{"formula": "LaZrAsO", "sg": "P4/nmm", "xc": "r²SCAN", "DOS at E_F [per eV per atom]": 0.51}